Relaxed structures from a DFT study of Sb substituting for Si at the coincidence interface of C54 TiSi2(001) with Ti-terminated TiN(111)

They can include metastable forms and reference structures, such as a clean host or a free molecule. Learned potentials proposed many of the starting structures, and made any amorphous part.

A periodic cell (N57SbSi83Ti118), relaxed in r2SCAN with the first 59 atoms held:
259
Lattice="11.873 4.1324 0 2.3153 12.3972 0 -0.4881 -0.3071 22.7451" pbc="T T T"
N 1.489 0.721 18.71
N 5.993 2.881 18.668
N 3.136 3.07 18.7
N 7.623 5.269 18.695
N 4.684 5.479 18.718
N 9.222 7.666 18.739
N 3.45 8.088 18.72
N 10.833 10.036 18.676
N 7.937 10.29 18.726
N 2.166 10.709 18.737
N 12.441 12.46 18.709
N 9.554 12.662 18.678
N 6.671 12.865 18.701
N 11.152 15.067 18.676
N 10.489 5.062 18.759
N 1.853 5.725 18.753
N 12.097 7.457 18.769
N 6.315 7.886 18.763
N 5.061 10.464 18.775
Ti 6.109 4.567 19.762
Ti 10.93 11.698 19.77
Ti 0.026 -0.016 19.913
Ti 4.564 2.109 19.883
Ti 1.655 2.391 19.912
Ti 8.968 4.285 19.94
Ti 7.717 6.919 19.888
Ti 4.81 7.104 19.927
Ti 12.232 9.164 19.925
Ti 9.324 9.356 19.869
Ti 3.497 9.743 19.923
Ti 8.077 11.992 19.931
Ti 5.141 12.143 19.874
Ti 12.467 14.15 19.894
Ti 9.672 14.332 19.906
Ti 3.227 4.673 19.955
Ti 10.572 6.721 20.025
Ti 1.941 7.447 19.95
Ti 6.492 9.552 20.028
Si 1.203 1.204 22.134
Si 3.486 2.709 22.093
Si 8.522 5.519 22.101
Si 6.182 6.657 22.086
Si 1.659 9.376 22.079
Si 10.833 9.557 22.088
Si 8.543 10.79 22.101
Si 3.856 11.013 22.117
Si 8.488 13.602 22.071
Si 10.798 15.091 22.109
Si 3.765 5.577 22.229
Si 1.316 6.602 22.236
Ti 6.071 3.892 22.257
Ti 1.279 3.96 22.319
Ti 10.782 3.991 22.339
Ti 3.899 8.213 22.34
Ti 8.494 8.15 22.325
Ti 6.212 12.269 22.303
Ti 10.915 12.4 22.256
Si 10.831 6.714 22.496
Si 6.184 9.599 22.482
Ti 5.443 2.285 1.52
Ti 12.578 14.679 1.526
Si 3.102 3.697 1.623
Si 7.884 3.688 1.583
Si 5.39 5.028 1.603
Ti 7.826 6.411 1.617
Si 3.055 9.134 1.634
Ti 10.203 10.545 1.596
Si 3.086 11.923 1.616
Si 7.867 11.898 1.643
Si 12.628 11.938 1.593
Si 5.371 13.299 1.596
Si 10.134 13.294 1.573
Ti 0.731 2.259 1.716
Si 10.153 5.061 1.689
Ti 3.072 6.412 1.68
Si 5.503 7.798 1.696
Si 10.196 7.806 1.722
Si 7.828 9.148 1.714
Si 12.521 9.152 1.684
Ti 5.415 10.57 1.699
Si 5.532 3.667 3.729
Si 10.244 11.976 3.711
Si 7.771 13.313 3.718
Si 12.529 13.318 3.728
Ti 10.188 14.692 3.74
Si 0.704 0.862 3.811
Ti 3.105 2.291 3.754
Si 0.768 3.685 3.794
Si 10.282 3.671 3.756
Si 3.077 5.023 3.787
Si 7.812 5.008 3.781
Ti 5.485 6.392 3.785
Ti 10.233 6.412 3.833
Si 3.134 7.81 3.779
Si 7.885 7.789 3.808
Si 5.45 9.159 3.797
Si 10.194 9.188 3.788
Ti 3.078 10.554 3.773
Ti 7.848 10.562 3.796
Ti 12.602 10.576 3.772
Si 5.489 11.976 3.788
Si 11.362 11.338 5.827
Ti 9.029 12.656 5.846
Si 4.378 1.658 5.853
Si 1.904 2.961 5.92
Si 6.662 2.999 5.906
Ti 4.32 4.374 5.902
Ti 9.076 4.379 5.927
Si 11.506 5.738 5.943
Si 1.98 5.771 5.895
Si 6.735 5.753 5.941
Si 4.274 7.118 5.887
Ti 1.91 8.542 5.868
Ti 6.669 8.483 5.921
Ti 11.418 8.477 5.882
Si 4.316 9.909 5.891
Si 9.077 9.885 5.909
Si 6.624 11.244 5.89
Ti 4.286 12.646 5.929
Si 11.448 14.074 5.89
Si 13.735 15.413 5.92
Si 9 7.096 5.958
Si 4.329 2.993 8.04
Si 4.365 5.786 8.04
Si 11.37 7.042 8.042
Si 2.018 7.221 7.974
Ti 4.355 8.526 7.992
Si 1.961 9.93 8.014
Si 6.737 9.909 8.01
Si 8.988 11.296 7.976
Ti 6.648 12.67 7.965
Si 9.112 14.019 7.988
Si 2.016 1.621 8.1
Ti 2.022 4.351 8.052
Ti 6.689 4.381 8.136
Si 9.11 5.758 8.106
Si 6.652 7.121 8.108
Ti 9.048 8.509 8.106
Sb 11.54 9.893 8.137
Si 4.286 11.238 8.052
Ti 11.444 12.689 8.064
Si 11.358 15.388 8.091
Ti 11.489 4.372 8.154
Si 7.904 12.055 9.952
Ti 0.667 2.338 10.143
Ti 5.645 2.333 10.095
Ti 3.158 6.591 10.082
Si 3.129 9.228 10.053
Ti 5.588 10.637 10.107
Ti 7.886 6.364 10.186
Si 5.54 8.013 10.246
Ti 10.139 10.635 10.202
Ti 12.711 14.873 10.153
Si 3.207 3.398 10.31
Si 7.916 3.654 10.317
Si 5.31 5.226 10.321
Si 3.374 11.894 10.344
Si 5.69 13.295 10.312
Si 10.283 13.268 10.317
Si 1.289 4.873 10.365
Si 10.244 5.126 10.374
Si 10.226 7.959 10.357
Si 7.87 9.185 10.35
Si 12.558 12.167 10.384
Ti 3.559 9.831 12.446
Ti 8.058 11.921 12.427
Ti -0.084 0.015 12.549
Ti 4.44 2.146 12.511
Ti 9.004 4.332 12.532
Ti 3.246 4.781 12.498
Ti 10.575 6.668 12.518
Ti 4.843 7.065 12.494
Ti 1.948 7.367 12.505
Ti 12.098 9.066 12.531
Ti 6.421 9.484 12.511
Ti 5.128 12.135 12.526
Ti 9.682 14.38 12.496
Ti 1.634 2.387 12.58
Ti 6.187 4.507 12.555
Ti 9.318 9.304 12.572
Ti 10.933 11.735 12.568
Ti 12.535 14.071 12.636
Ti 7.712 6.95 12.687
N 2.978 1.408 13.726
N 0.11 1.652 13.743
N 4.608 3.815 13.688
N 1.711 4.053 13.692
N 6.207 6.188 13.737
N 3.328 6.427 13.718
N 4.924 8.792 13.681
N 2.092 9.029 13.685
N 12.327 10.755 13.688
N 9.422 10.991 13.716
N 6.551 11.194 13.675
N 3.646 11.438 13.727
N 11.029 13.389 13.741
N 8.166 13.596 13.676
N 7.511 3.593 13.756
N 9.098 5.992 13.768
N 10.681 8.347 13.757
N 7.816 8.615 13.768
N 12.669 15.765 13.756
Ti 5.97 2.866 14.915
Ti 3.098 3.093 14.941
Ti 4.719 5.479 14.936
Ti 1.827 5.69 14.929
Ti 3.438 8.092 14.921
Ti 10.826 10.057 14.935
Ti 7.923 10.266 14.94
Ti 5.055 10.473 14.918
Ti 12.444 12.427 14.943
Ti 9.548 12.661 14.918
Ti 6.669 12.867 14.909
Ti 1.484 0.691 14.95
Ti 10.473 5.048 14.966
Ti 7.592 5.261 14.972
Ti 12.093 7.441 14.955
Ti 9.212 7.671 14.989
Ti 6.314 7.871 14.971
Ti 2.189 10.69 14.951
Ti 11.17 15.049 14.962
N -0.012 -0.023 16.235
N 4.479 2.14 16.197
N 1.602 2.37 16.227
N 8.989 4.33 16.231
N 6.089 4.539 16.208
N 3.207 4.76 16.212
N 10.602 6.714 16.243
N 7.711 6.937 16.245
N 4.818 7.151 16.224
N 1.953 7.37 16.215
N 12.21 9.111 16.222
N 9.319 9.325 16.23
N 6.435 9.541 16.232
N 3.568 9.755 16.221
N 10.935 11.717 16.207
N 8.046 11.935 16.205
N 5.18 12.142 16.212
N 12.564 14.111 16.223
N 9.666 14.322 16.203
Ti 2.981 1.425 17.487
Ti 0.113 1.656 17.53
Ti 7.488 3.604 17.466
Ti 4.589 3.823 17.468
Ti 1.722 4.043 17.519
Ti 9.102 5.994 17.525
Ti 6.202 6.217 17.491
Ti 3.336 6.423 17.503
Ti 10.722 8.384 17.513
Ti 7.811 8.6 17.531
Ti 4.947 8.828 17.527
Ti 2.056 9.04 17.498
Ti 12.333 10.778 17.479
Ti 9.435 10.982 17.465
Ti 6.556 11.203 17.509
Ti 3.681 11.43 17.496
Ti 11.059 13.39 17.472
Ti 8.181 13.601 17.473
Ti 12.684 15.786 17.518

A periodic cell (N57SbSi83Ti118), relaxed in r2SCAN with the first 59 atoms held:
259
Lattice="11.873 4.1324 0 2.3153 12.3972 0 -0.4881 -0.3071 22.7451" pbc="T T T"
N 1.489 0.721 18.71
N 5.993 2.881 18.668
N 3.136 3.07 18.7
N 7.623 5.269 18.695
N 4.684 5.479 18.718
N 9.222 7.666 18.739
N 3.45 8.088 18.72
N 10.833 10.036 18.676
N 7.937 10.29 18.726
N 2.166 10.709 18.737
N 12.441 12.46 18.709
N 9.554 12.662 18.678
N 6.671 12.865 18.701
N 11.152 15.067 18.676
N 10.489 5.062 18.759
N 1.853 5.725 18.753
N 12.097 7.457 18.769
N 6.315 7.886 18.763
N 5.061 10.464 18.775
Ti 6.109 4.567 19.762
Ti 10.93 11.698 19.77
Ti 0.026 -0.016 19.913
Ti 4.564 2.109 19.883
Ti 1.655 2.391 19.912
Ti 8.968 4.285 19.94
Ti 7.717 6.919 19.888
Ti 4.81 7.104 19.927
Ti 12.232 9.164 19.925
Ti 9.324 9.356 19.869
Ti 3.497 9.743 19.923
Ti 8.077 11.992 19.931
Ti 5.141 12.143 19.874
Ti 12.467 14.15 19.894
Ti 9.672 14.332 19.906
Ti 3.227 4.673 19.955
Ti 10.572 6.721 20.025
Ti 1.941 7.447 19.95
Ti 6.492 9.552 20.028
Si 1.203 1.204 22.134
Si 3.486 2.709 22.093
Si 8.522 5.519 22.101
Si 6.182 6.657 22.086
Si 1.659 9.376 22.079
Si 10.833 9.557 22.088
Si 8.543 10.79 22.101
Si 3.856 11.013 22.117
Si 8.488 13.602 22.071
Si 10.798 15.091 22.109
Si 3.765 5.577 22.229
Si 1.316 6.602 22.236
Ti 6.071 3.892 22.257
Ti 1.279 3.96 22.319
Ti 10.782 3.991 22.339
Ti 3.899 8.213 22.34
Ti 8.494 8.15 22.325
Ti 6.212 12.269 22.303
Ti 10.915 12.4 22.256
Si 10.831 6.714 22.496
Si 6.184 9.599 22.482
Ti 5.411 2.253 1.52
Ti 12.547 14.648 1.53
Si 3.068 3.665 1.624
Si 7.849 3.652 1.59
Si 5.356 4.997 1.601
Ti 7.792 6.376 1.615
Si 3.025 9.101 1.634
Ti 10.17 10.514 1.595
Si 3.054 11.888 1.623
Si 7.835 11.866 1.646
Si 12.597 11.912 1.595
Si 5.34 13.263 1.586
Si 10.103 13.258 1.573
Ti 0.699 2.219 1.713
Si 10.118 5.021 1.684
Ti 3.038 6.381 1.678
Si 5.469 7.76 1.704
Si 10.16 7.767 1.718
Si 7.796 9.108 1.709
Si 12.489 9.122 1.668
Ti 5.383 10.533 1.697
Ti 3.041 2.248 3.74
Si 5.464 3.627 3.733
Si 10.184 11.931 3.726
Si 7.7 13.273 3.719
Si 12.462 13.277 3.732
Ti 10.118 14.649 3.742
Si 0.628 0.826 3.812
Si 0.684 3.649 3.774
Si 10.216 3.63 3.768
Si 3.005 4.986 3.776
Si 7.744 4.966 3.78
Ti 5.41 6.351 3.792
Ti 10.159 6.37 3.824
Si 7.812 7.745 3.804
Si 3.055 7.77 3.787
Si 5.374 9.117 3.798
Si 10.122 9.149 3.772
Ti 3.008 10.514 3.779
Ti 7.773 10.521 3.789
Ti 12.524 10.539 3.758
Si 5.421 11.937 3.784
Ti 8.94 12.593 5.845
Si 4.287 1.615 5.867
Si 1.822 2.924 5.85
Si 6.573 2.935 5.91
Ti 4.224 4.317 5.898
Ti 8.987 4.312 5.936
Si 1.859 5.717 5.872
Si 6.641 5.683 5.946
Si 8.912 7.028 5.943
Si 4.176 7.058 5.895
Ti 6.579 8.419 5.914
Ti 11.325 8.442 5.868
Ti 1.818 8.475 5.887
Si 4.228 9.836 5.9
Si 8.979 9.8 5.885
Si 6.536 11.177 5.884
Si 11.289 11.226 5.859
Ti 4.194 12.572 5.92
Si 11.358 13.994 5.896
Si 13.639 15.328 5.943
Si 11.394 5.688 5.95
Si 11.296 9.86 7.935
Si 8.962 11.176 7.93
Si 1.782 1.629 7.973
Ti 1.836 4.302 7.965
Si 4.214 5.727 8.05
Si 1.76 7.056 7.977
Si 11.245 7.103 8.01
Ti 4.19 8.446 8.007
Si 6.617 9.837 8.006
Si 4.167 11.162 8.049
Ti 6.549 12.597 7.952
Si 8.98 13.934 7.987
Si 4.181 2.962 8.06
Si 9.003 5.7 8.11
Si 6.512 7.05 8.084
Ti 8.931 8.443 8.079
Si 1.87 9.827 8.084
Ti 11.316 12.585 8.062
Si 11.248 15.31 8.084
Ti 6.561 4.314 8.153
Ti 11.367 4.301 8.152
Si 12.393 9.127 9.904
Si 7.864 11.867 9.909
Ti 0.506 2.295 10.1
Ti 5.571 2.264 10.099
Ti 2.876 6.349 10.096
Ti 5.462 10.532 10.118
Ti 10.135 10.5 10.097
Ti 7.703 6.255 10.175
Si 5.434 7.901 10.184
Si 2.97 8.934 10.211
Ti 12.472 14.705 10.169
Si 7.826 3.587 10.327
Si 2.688 3.756 10.334
Si 10.053 7.863 10.34
Si 3.081 11.532 10.333
Si 12.45 11.932 10.334
Si 10.11 13.116 10.337
Sb 5.426 13.382 10.329
Si 10.159 5.023 10.356
Si 5.092 5.128 10.36
Si 7.805 9.106 10.35
Ti 12.202 9.106 12.387
Ti 8.109 11.934 12.409
Ti 8.988 4.326 12.529
Ti 6.194 4.514 12.54
Ti 3.302 4.798 12.532
Ti 10.596 6.665 12.497
Ti 4.856 7.086 12.489
Ti 1.986 7.437 12.512
Ti 6.433 9.496 12.517
Ti 3.564 9.841 12.502
Ti 10.956 11.745 12.543
Ti 9.703 14.377 12.491
Ti -0.08 0.02 12.559
Ti 4.483 2.156 12.585
Ti 1.654 2.387 12.56
Ti 9.347 9.305 12.57
Ti 5.145 12.103 12.614
Ti 7.743 6.965 12.663
Ti 12.564 14.104 12.682
N 2.991 1.412 13.748
N 0.127 1.665 13.737
N 4.632 3.824 13.716
N 1.739 4.063 13.678
N 6.231 6.203 13.727
N 3.345 6.446 13.72
N 10.739 8.374 13.697
N 4.944 8.8 13.694
N 2.108 9.051 13.734
N 12.353 10.774 13.67
N 9.451 10.995 13.697
N 6.582 11.197 13.69
N 11.049 13.394 13.742
N 8.187 13.593 13.692
N 7.515 3.596 13.76
N 9.116 5.999 13.753
N 7.837 8.625 13.759
N 3.651 11.448 13.761
N 12.678 15.786 13.766
Ti 5.991 2.876 14.928
Ti 3.111 3.091 14.949
Ti 4.739 5.487 14.941
Ti 1.843 5.705 14.909
Ti 12.105 7.46 14.922
Ti 3.456 8.102 14.94
Ti 10.853 10.058 14.907
Ti 7.943 10.274 14.934
Ti 5.069 10.473 14.945
Ti 9.564 12.665 14.915
Ti 6.684 12.866 14.933
Ti 1.495 0.707 14.963
Ti 10.482 5.06 14.965
Ti 7.609 5.272 14.962
Ti 9.231 7.678 14.973
Ti 6.335 7.882 14.966
Ti 2.203 10.706 14.98
Ti 12.461 12.441 14.951
Ti 11.181 15.057 14.972
N -0.008 -0.011 16.245
N 4.488 2.145 16.205
N 1.606 2.381 16.226
N 8.996 4.339 16.232
N 6.1 4.547 16.21
N 3.217 4.769 16.209
N 10.615 6.725 16.233
N 7.728 6.944 16.235
N 4.834 7.158 16.227
N 1.962 7.371 16.216
N 12.222 9.117 16.207
N 9.338 9.329 16.218
N 6.45 9.542 16.235
N 3.577 9.759 16.239
N 10.945 11.716 16.2
N 8.059 11.935 16.209
N 5.188 12.148 16.224
N 12.568 14.117 16.233
N 9.677 14.323 16.208
Ti 2.986 1.427 17.494
Ti 0.115 1.661 17.528
Ti 7.492 3.607 17.466
Ti 4.593 3.826 17.473
Ti 1.724 4.047 17.512
Ti 9.106 5.999 17.522
Ti 6.209 6.22 17.488
Ti 3.339 6.424 17.505
Ti 10.728 8.386 17.507
Ti 7.82 8.601 17.527
Ti 4.953 8.829 17.534
Ti 2.059 9.04 17.503
Ti 12.336 10.777 17.474
Ti 9.442 10.981 17.461
Ti 6.563 11.203 17.515
Ti 3.685 11.434 17.503
Ti 11.062 13.391 17.475
Ti 8.187 13.602 17.475
Ti 12.685 15.79 17.523

A periodic cell (N57SbSi83Ti118), relaxed in r2SCAN with the first 59 atoms held:
259
Lattice="11.873 4.1324 0 2.3153 12.3972 0 -0.4881 -0.3071 22.7451" pbc="T T T"
N 1.489 0.721 18.71
N 5.993 2.881 18.668
N 3.136 3.07 18.7
N 7.623 5.269 18.695
N 4.684 5.479 18.718
N 9.222 7.666 18.739
N 3.45 8.088 18.72
N 10.833 10.036 18.676
N 7.937 10.29 18.726
N 2.166 10.709 18.737
N 12.441 12.46 18.709
N 9.554 12.662 18.678
N 6.671 12.865 18.701
N 11.152 15.067 18.676
N 10.489 5.062 18.759
N 1.853 5.725 18.753
N 12.097 7.457 18.769
N 6.315 7.886 18.763
N 5.061 10.464 18.775
Ti 6.109 4.567 19.762
Ti 10.93 11.698 19.77
Ti 0.026 -0.016 19.913
Ti 4.564 2.109 19.883
Ti 1.655 2.391 19.912
Ti 8.968 4.285 19.94
Ti 7.717 6.919 19.888
Ti 4.81 7.104 19.927
Ti 12.232 9.164 19.925
Ti 9.324 9.356 19.869
Ti 3.497 9.743 19.923
Ti 8.077 11.992 19.931
Ti 5.141 12.143 19.874
Ti 12.467 14.15 19.894
Ti 9.672 14.332 19.906
Ti 3.227 4.673 19.955
Ti 10.572 6.721 20.025
Ti 1.941 7.447 19.95
Ti 6.492 9.552 20.028
Si 1.203 1.204 22.134
Si 3.486 2.709 22.093
Si 8.522 5.519 22.101
Si 6.182 6.657 22.086
Si 1.659 9.376 22.079
Si 10.833 9.557 22.088
Si 8.543 10.79 22.101
Si 3.856 11.013 22.117
Si 8.488 13.602 22.071
Si 10.798 15.091 22.109
Si 3.765 5.577 22.229
Si 1.316 6.602 22.236
Ti 6.071 3.892 22.257
Ti 1.279 3.96 22.319
Ti 10.782 3.991 22.339
Ti 3.899 8.213 22.34
Ti 8.494 8.15 22.325
Ti 6.212 12.269 22.303
Ti 10.915 12.4 22.256
Si 10.831 6.714 22.496
Si 6.184 9.599 22.482
Ti 5.423 2.263 1.52
Ti 12.558 14.657 1.528
Si 3.081 3.676 1.624
Si 7.862 3.664 1.584
Si 5.371 5.007 1.599
Ti 7.806 6.388 1.614
Si 3.037 9.113 1.633
Ti 10.184 10.522 1.596
Si 3.067 11.901 1.62
Si 7.847 11.874 1.645
Si 12.609 11.916 1.591
Si 5.352 13.275 1.591
Si 10.115 13.264 1.574
Ti 0.711 2.233 1.715
Si 10.133 5.035 1.686
Ti 3.052 6.391 1.678
Si 5.483 7.774 1.697
Si 10.175 7.781 1.721
Si 7.81 9.123 1.711
Si 12.502 9.129 1.678
Ti 5.394 10.547 1.697
Ti 3.065 2.262 3.745
Si 5.487 3.639 3.728
Si 10.221 11.938 3.728
Si 7.731 13.283 3.717
Si 12.502 13.285 3.722
Ti 10.147 14.66 3.732
Si 0.655 0.839 3.815
Si 10.245 3.641 3.765
Si 0.724 3.66 3.79
Si 3.032 4.998 3.783
Si 7.772 4.979 3.771
Ti 5.438 6.367 3.782
Ti 10.19 6.382 3.829
Si 3.088 7.784 3.782
Si 7.84 7.761 3.802
Si 5.404 9.133 3.795
Si 10.157 9.16 3.784
Ti 3.039 10.528 3.775
Ti 7.806 10.534 3.793
Ti 12.557 10.55 3.764
Si 5.447 11.949 3.788
Ti 8.978 12.604 5.842
Si 4.319 1.619 5.856
Si 1.852 2.915 5.888
Si 6.616 2.946 5.89
Ti 4.267 4.337 5.902
Ti 9.02 4.335 5.924
Si 1.898 5.735 5.884
Si 6.681 5.725 5.918
Si 4.212 7.081 5.889
Si 8.954 7.064 5.946
Ti 6.615 8.449 5.911
Ti 1.861 8.495 5.88
Ti 11.37 8.46 5.889
Si 9.021 9.83 5.898
Si 4.267 9.862 5.895
Si 6.573 11.204 5.888
Si 11.328 11.228 5.876
Ti 4.227 12.598 5.929
Si 11.388 13.975 5.862
Si 13.685 15.353 5.938
Si 11.439 5.712 5.957
Si 4.224 2.951 8.047
Ti 1.906 4.318 7.984
Si 4.255 5.759 8.045
Si 1.81 7.096 7.979
Si 11.332 7.12 8.042
Ti 4.251 8.469 8.002
Si 6.663 9.868 8.005
Si 11.375 9.871 7.972
Si 8.995 11.205 7.955
Ti 6.583 12.63 7.961
Si 9.027 13.963 7.97
Si 11.413 15.262 7.981
Si 1.94 1.584 8.082
Ti 6.57 4.354 8.064
Si 9.059 5.747 8.086
Si 6.556 7.073 8.084
Ti 8.988 8.471 8.09
Si 1.948 9.845 8.065
Si 4.216 11.188 8.055
Ti 11.353 12.602 8.069
Ti 11.428 4.335 8.156
Si 7.811 11.902 9.92
Si 12.514 9.093 9.956
Ti 5.521 2.202 10.075
Ti 0.623 2.305 10.126
Ti 2.91 6.354 10.092
Ti 10.195 10.508 10.103
Ti 5.511 10.581 10.114
Ti 7.832 6.407 10.171
Si 5.492 7.949 10.204
Si 3.045 8.981 10.193
Ti 12.668 14.811 10.157
Si 2.97 3.531 10.309
Sb 7.818 3.629 10.312
Si 10.187 7.907 10.326
Si 7.843 9.209 10.33
Si 3.322 11.866 10.343
Si 5.55 13.334 10.293
Si 10.287 5.122 10.386
Si 5.131 5.182 10.374
Si 12.476 12.072 10.365
Si 10.048 13.035 10.383
Ti 12.163 9.099 12.407
Ti 8.091 11.929 12.402
Ti 4.441 2.146 12.528
Ti 3.286 4.789 12.516
Ti 10.589 6.679 12.514
Ti 4.845 7.084 12.489
Ti 1.973 7.421 12.51
Ti 6.427 9.488 12.509
Ti 3.559 9.858 12.482
Ti 5.138 12.136 12.523
Ti 9.682 14.355 12.534
Ti -0.08 0.021 12.565
Ti 1.65 2.384 12.568
Ti 9.021 4.344 12.576
Ti 6.176 4.524 12.582
Ti 9.335 9.292 12.556
Ti 10.941 11.734 12.561
Ti 7.725 6.949 12.697
Ti 12.55 14.09 12.669
N 2.986 1.408 13.731
N 0.121 1.663 13.741
N 4.616 3.818 13.707
N 1.728 4.064 13.664
N 6.213 6.203 13.745
N 3.337 6.441 13.72
N 10.723 8.37 13.718
N 4.934 8.803 13.686
N 2.103 9.049 13.715
N 12.346 10.768 13.673
N 9.435 10.986 13.697
N 6.566 11.198 13.665
N 3.658 11.456 13.74
N 11.04 13.387 13.748
N 8.167 13.594 13.686
N 7.513 3.594 13.773
N 9.114 6.002 13.778
N 7.826 8.621 13.76
N 12.677 15.775 13.779
Ti 5.976 2.872 14.927
Ti 3.106 3.093 14.942
Ti 4.727 5.488 14.945
Ti 1.835 5.698 14.909
Ti 12.104 7.456 14.931
Ti 3.449 8.104 14.934
Ti 10.844 10.055 14.912
Ti 7.935 10.269 14.931
Ti 5.066 10.48 14.924
Ti 9.556 12.656 14.921
Ti 6.675 12.865 14.911
Ti 1.493 0.702 14.953
Ti 10.484 5.061 14.979
Ti 7.6 5.269 14.98
Ti 9.223 7.679 14.982
Ti 6.323 7.881 14.971
Ti 2.199 10.701 14.969
Ti 12.455 12.44 14.951
Ti 11.174 15.051 14.977
N -0.006 -0.014 16.244
N 4.482 2.141 16.2
N 1.604 2.379 16.226
N 8.994 4.336 16.237
N 6.093 4.543 16.214
N 3.21 4.765 16.211
N 10.612 6.724 16.239
N 7.721 6.945 16.243
N 4.826 7.157 16.228
N 1.959 7.371 16.215
N 12.218 9.116 16.21
N 9.33 9.331 16.221
N 6.443 9.545 16.231
N 3.576 9.761 16.231
N 10.94 11.714 16.203
N 8.05 11.934 16.205
N 5.185 12.147 16.216
N 12.568 14.115 16.232
N 9.67 14.32 16.208
Ti 2.984 1.426 17.488
Ti 0.116 1.66 17.53
Ti 7.489 3.606 17.47
Ti 4.59 3.824 17.471
Ti 1.723 4.047 17.514
Ti 9.105 5.998 17.526
Ti 6.205 6.22 17.491
Ti 3.337 6.424 17.504
Ti 10.726 8.387 17.507
Ti 7.816 8.602 17.529
Ti 4.951 8.829 17.531
Ti 2.058 9.041 17.502
Ti 12.335 10.778 17.474
Ti 9.438 10.981 17.462
Ti 6.561 11.204 17.51
Ti 3.685 11.434 17.499
Ti 11.061 13.39 17.475
Ti 8.183 13.601 17.473
Ti 12.686 15.789 17.523
